Simulation summary

| formula | symmetry | system | method | remark | substitution energy [eV] |
|---|---|---|---|---|---|
| Sc$_{6}$RuP$_{2}$ | P31m | zirconium atom occupying a scandium lattice site (11-fold site), 1 out of 18 | DFT-HSE06 | - | -0.4 |
| ordered Mg$_{0.4}$Cd$_{0.6}$S | R3m | copper atom occupying a magnesium lattice site (site 1 of 2), 1 out of 8 | MACE-MPA-0 (machine-learned potential) | - | 2.7 |
| MgPt2In | P4/mmm | Hg substituting for In, 1 in 8 | PET-OMat-S (machine-learned potential) | - | 0.7 |
| K3NaCu2As2 | Pm | Pb substituting for Na, 1 in 4 | DFT (LDA) | doubtful: it includes the strain energy of another functional's geometry | 1.1 |
| BaRhSbO6 | P312 | Pt substituting for Rh, 1 in 6 | DFT-PBEsol | - | 0.4 |
| La3Pt9AlB2 | P-3m1 | Lu substituting for La (6-fold site), 1 in 6 | BEEF-vdW | doubtful: it includes the strain energy of another functional's geometry | 0.5 |
| Au3Cu | Pm-3m | Al substituting for Cu, 1 in 8 | SCAN+rVV10 | doubtful: it includes the strain energy of another functional's geometry | -1.1 |
| Ti$_{2}$Co | Fd-3m | zirconium atom occupying a titanium lattice site (6-fold site), 1 out of 16 | DFT (LDA) | doubtful: it includes the strain energy of another functional's geometry | 0.4 |
| CuPN2 | I-42d | As substituting for N, 1 in 20 | DFT-r2SCAN | doubtful: the cell isn't fully relaxed | 3.4 |
| Y$_{2}$Cu$_{3}$InGa$_{4}$ | C222 | tin atom occupying a gallium lattice site (site 1 of 3), 1 out of 12 | DFT-r2SCAN | - | 0.4 |
| Li2SrAg2P2 | R-3m | S substituting for P, 1 in 8 | DFT-r2SCAN | - | -0.4 |
| U3O8 | Cmcm | Hf substituting for U (site 1 of 3), 1 in 12 | MACE-MPA-0 (machine-learned potential) | - | 0.0 |